Simulation summary

- LaO4Sb in Pbcn, substitutional Ta on the Sb site (Ta_Sb), 1 in every 8 substituted: MACE-MPA-0 (machine-learned potential) ΔE_sub -5.12 eV
- GeMg2N4Si in P2_1, substitutional O on the N site (O_N) (site 4 of 4), 1 in every 16 substituted: MACE-MPA-0 (machine-learned potential) ΔE_sub -2.39 eV